Calculated properties

Compound, Symmetry, Method, Remark, Energy of mixing from W3Al4 and Mo3Al4 in the I4/mmm structure [meV/atom]
ordered Mo0.5W2.5Al4, Cmmm, PET-MAD-S 1.6 (machine-learned potential), doubtful: the cell and its end members may not have kept one structure, -10.97